{"compound": "orthorhombic HgBe3S2Se2", "space_group": "No. 25", "method": "r2SCAN", "formation energy [eV per atom]": -0.81}
{"compound": "antiperovskite Cr3PtN", "method": "OFR2", "remark": "not the ground state; doubtful", "formation energy [eV per atom]": -0.33}
{"compound": "tetragonal RuNi4Al5 intermetallic", "space_group": "No. 123", "method": "SOGGA", "formation energy [eV per atom]": -0.67}
{"compound": "Nb4Li3", "space_group": "P6/mmm", "method": "MS-PBEl", "formation energy [eV per atom]": 0.44}
{"compound": "trigonal Al3PAsSb", "space_group": "No. 156", "method": "r²SCAN+SOC", "formation energy [eV per atom]": -0.49}
{"compound": "monoclinic Zr4Fe2Ni2Bi3Sb", "space_group": "No. 5", "method": "PBEsol", "formation energy [eV per atom]": -0.51}
{"compound": "monoclinic Ca4ZnCdAs4 (calcium zinc cadmium arsenide)", "space_group": "No. 8", "method": "LDA", "formation energy [eV per atom]": -1.02}
{"compound": "NaAlI4", "space_group": "I-4", "method": "r²SCAN+D3(BJ)", "remark": "doubtful: it relaxed to a cell whose proportions differ from the given one's by over 8%", "formation energy [eV per atom]": -1.25}
{"compound": "tetragonal ZnCdSn2Sb4 (zinc cadmium tin antimonide)", "space_group": "No. 82", "method": "PBEsol", "formation energy [eV per atom]": 0.00}
{"compound": "orthorhombic Mg2AuGa3 intermetallic", "space_group": "No. 25", "method": "PET-OMat-S (machine-learned potential)", "remark": "doubtful: it relaxed to a cell whose proportions differ from the given one's by over 8%", "formation energy [eV per atom]": -0.25}
{"compound": "tetragonal HfZrN2 (hafnium zirconium nitride)", "space_group": "No. 141", "method": "PBEsol", "formation energy [eV per atom]": -1.91}
{"compound": "orthorhombic strontium scandate", "space_group": "No. 40", "method": "PBEsol", "formation energy [eV per atom]": -3.22}
{"compound": "monoclinic Al2In2NP2As", "space_group": "No. 6", "method": "MACE-MPA-0 (machine-learned potential)", "formation energy [eV per atom]": -0.40}
{"compound": "Zn7S4Se3", "space_group": "R3m", "method": "r2SCAN", "formation energy [eV per atom]": -0.92}
{"compound": "orthorhombic CsKNa2C4 (cesium potassium sodium carbide)", "space_group": "No. 25", "method": "PBEsol", "formation energy [eV per atom]": 0.30}
{"compound": "tetragonal SrMg2PtZn intermetallic", "space_group": "No. 107", "method": "HSE06", "remark": "doubtful: it includes the strain energy of another functional's geometry", "formation energy [eV per atom]": -0.52}
{"compound": "rhombohedral In2Ga3P5 (indium gallium phosphide)", "space_group": "No. 160", "method": "r2SCAN", "formation energy [eV per atom]": -0.43}
{"compound": "In3YSb2Te6", "space_group": "Cm", "method": "optB88-vdW", "remark": "doubtful: it includes the strain energy of another functional's geometry", "formation energy [eV per atom]": -0.43}
{"compound": "orthorhombic Mg2CdHgSSe3", "space_group": "No. 38", "method": "HSE06", "formation energy [eV per atom]": -0.98}
{"compound": "monoclinic InAl3Ga2N6 (indium aluminum gallium nitride)", "space_group": "No. 8", "method": "PBEsol", "formation energy [eV per atom]": -0.92}
{"compound": "tetragonal TaRe3 intermetallic", "space_group": "No. 129", "method": "SevenNet-0 (machine-learned potential)", "formation energy [eV per atom]": -0.17}
{"compound": "tetragonal In3Ga2AlAs6 (indium gallium aluminum arsenide)", "space_group": "No. 115", "method": "TPSS", "remark": "doubtful: it includes the strain energy of another functional's geometry", "formation energy [eV per atom]": -0.27}
{"compound": "rhombohedral GaAl4N3As2", "space_group": "No. 160", "method": "PBEsol", "formation energy [eV per atom]": -0.73}
{"compound": "tetragonal AgIn2BiS2 (silver indium bismuth sulfide)", "space_group": "No. 119", "method": "PBEsol", "formation energy [eV per atom]": -0.18}
{"compound": "monoclinic SnHfO3 (tin hafnium oxide)", "space_group": "No. 11", "method": "r2SCAN", "formation energy [eV per atom]": -2.77}
{"compound": "Ge7Si", "space_group": "P-43m", "method": "PET-OMat-S (machine-learned potential)", "formation energy [eV per atom]": 0.01}
{"compound": "CdI2-type silicon disulfide", "method": "r²SCAN+D3(BJ)", "formation energy [eV per atom]": -0.72, "measured": "SiS2 (Ibam): formation enthalpy -250.6 kJ/mol (298 K)"}
{"compound": "tetragonal ZnRhIn2 intermetallic", "space_group": "No. 123", "method": "SevenNet-0 (machine-learned potential)", "formation energy [eV per atom]": -0.14}
{"compound": "tetragonal BeMgCd2Te4 (beryllium magnesium cadmium telluride)", "space_group": "No. 111", "method": "PBEsol", "formation energy [eV per atom]": -0.45}
{"compound": "SrCaMg4P2As2", "space_group": "Cm", "method": "vdW-DF", "formation energy [eV per atom]": -1.09}
{"compound": "orthorhombic ZrTiGe2O8", "space_group": "No. 21", "method": "r2SCAN", "formation energy [eV per atom]": -2.57}
{"compound": "K2GaH5", "space_group": "P4/mmm", "method": "RPA@r²SCAN", "formation energy [eV per atom]": -0.14}